DFT results

compound & symmetry & theory & max. atomic spin moment ms [μB] \\
\hline
Ag2MnSn2F14 & C2/m & r2SCAN & 4.380 \\
EuNi9Sn2 & P4/mbm & PBE+U & 6.670 \\